With ωB97M-V/C-PCM//B3LYP-D4, we obtain for the aqueous reaction Zn(OH)(H$_2$O)$_2$-OGa(OH)$_2$(H$_2$O) + HF (Zn-O scission, cluster model of In, Ga, Zn or Sn oxide, e.g. IGZO, ITO) (explicit solvation by 3 further H2O, 1 mol dm⁻³ etchant, mechanism in which the metal first coordinates the new ligand) (remark: this method missed its lab check; the metal has fewer neighbors than in many solids, so may react far more easily than its film; the metal may hold too few waters; ωB97M-V's barriers on metals are below measured ones; forms with a further bridge, which can be much lower, were left out) a Gibbs energy barrier at 25 °C (largest rise from the reactants or any minimum reached first) of 18.9 kJ/mol and a log10 of the Eyring rate per bond in s⁻¹ (25 °C, 1 mol/L of etchant) of 9.5.

With PBE0-D3(BJ)/SMD//B3LYP-D4, we obtain for the reaction in water in which HO$_2$⁻ oxidizes the Ge-H bond of GeH$_2$(SiH$_3$)-H (a molecular model of SiGe) (3 extra explicit waters, c(etchant) = 1 mol/L, oxidation in one step) (remark: this method missed its lab check; B3LYP-D4 and ωB97M-V disagree, so the saddle may be misplaced; ωB97M-V's barriers for Ge and SiGe are far above those from measured etch rates) a Gibbs energy barrier at 25 °C (largest rise from the reactants or any minimum reached first) of 112.4 kJ/mol and a log10 of the Eyring rate per bond in s⁻¹ (25 °C, 1 mol/L of etchant) of -6.9.

With ωB97M-V/C-PCM//B3LYP-D4, we obtain for the aqueous cleavage of the Ta-O bond of TaO(OH)2-OTaO(OH)2 (a cluster model of Ta2O5) by HCl (3 further explicit waters, etchant at 1 mol/L, its parts already together, a path on which the metal first binds the new group) (remark: this method missed its lab check; rough, as its top isn't a saddle; the metal has fewer neighbors than in many solids, so may react far more easily than its film; the metal may hold too few waters; ωB97M-V's barriers on metals are below measured ones; forms with a further bridge, which can be much lower, were left out) a Gibbs energy barrier at 25 °C (largest rise from the reactants or any minimum reached first) of 44.3 kJ/mol and a log10 of the Eyring rate per bond in s⁻¹ (25 °C, 1 mol/L of preassociated etchant) of 5.0.

With ωB97M-V/SMD//B3LYP-D4, we obtain for H$_3$O⁺-mediated hydrolytic rupture of the Ge–N bond of the oxidized germanium nitride surface model Ge(OH)$_3$-NHGe(OH)$_3$ in aqueous acid (3 additional explicit water molecules, 1 M etchant, associative mechanism) (remark: this method missed its lab check; a lower path may exist) a Gibbs energy barrier at 25 °C (largest rise from the reactants or any minimum reached first) of 39.0 kJ/mol, a log10 of the Eyring rate per bond in s⁻¹ (25 °C, 1 mol/L of etchant) of 6.0 and a log10 of the second-order Eyring rate constant per bond in L mol⁻¹ s⁻¹ (25 °C, dilute limit) of 6.0.

With ωB97M-V/SMD//B3LYP-D4, we obtain for the aqueous cleavage of the Si-C bond of SiF3-CH2CH2SiH3 (a cluster model of SiC or SiCO) by water (3 further explicit waters, in pure water, an alternative to the lowest path found, associative path) (remark: this method missed its lab check) a Gibbs energy barrier at 25 °C (largest rise from the reactants or any minimum reached first) of 148.5 kJ/mol.

Calculations on the wet-etch step in which HF in water breaks the Ga-Sb bond of the GaSb cluster model Ga(OH)$_2$(H$_2$O)-SbH$_2$ (1 M etchant, 3 more waters treated explicitly, direct channel with no intermediate adduct, distinct from the lowest-lying path found) with ωB97M-V/C-PCM//B3LYP-D4 (remark: this method missed its lab check; the metal has fewer neighbors than in many solids, so may react far more easily than its film; the metal may hold too few waters; ωB97M-V's barriers on metals are below measured ones) yield a Gibbs energy barrier at 25 °C (largest rise from the reactants or any minimum reached first) of 153.8 kJ/mol.

Calculations on the aqueous cleavage of the Si-Cl bond of Si(SiH3)3-Cl (a cluster model of silicon after a halogen's etch) by HO2⁻ (keeping its O-O bond) (3 extra explicit H2O, [etchant] = 1 M, associative alternative to the lowest pathway found) with ωB97M-V/C-PCM//B3LYP-D4 (remark: this method missed its lab check; rough, as a constrained structure stands in for a saddle) yield a Gibbs energy barrier at 25 °C (largest rise from the reactants or any minimum reached first) of 33.8 kJ/mol.

Calculations on the Si(NH$_2$)$_3$-NH$_2$ + NH$_4$⁺/HF$_2$⁻ reaction in water (Si–N cleavage, silicon nitride cluster model) (3 additional explicit water molecules, 1 M preassociated etchant, alternative associative pathway, not the lowest path found) with ωB97M-V/C-PCM//B3LYP-D4 (remark: this method missed its lab check; ωB97M-V's Si-N barriers are far below those from measured etch rates) yield a Gibbs energy barrier at 25 °C (largest rise from the reactants or any minimum reached first) of 41.7 kJ/mol.